DFT results

Ga2Al3P3As2 [R3m], +1% biaxial strain in the (0001) plane by GFN1-xTB (tight binding) -> strain energy 1.898 meV/atom, average of the two in-plane principal stresses (tension taken as positive) 1.351 GPa